Computed values

Al4B4P5N3 in Imm2 was studied in PET-OMat-S (machine-learned potential) (remark: doubtful: it includes the strain energy of another functional's geometry), where its E_mix (ref. AlBN2 and AlBP2, both Imm2) equals 116.5 meV per atom.